Simulation summary

3C-SiC (F-43m), Si on C's site, 3C polytype, charge +1, spin 1/2, about Cs symmetry by PBEsol on HSE06 geometries → spin population summed over all C atoms 0.58 electrons, spin population summed over all Si atoms 0.42 electrons